Computed values

compound  system  method  metastable transition level above valence band (-3/-4) [eV]  metastable transition level below conduction band (-3/-4) [eV]
m-HfO2  Sr_Hf–Sr_Hf  HSE06  1.80  3.89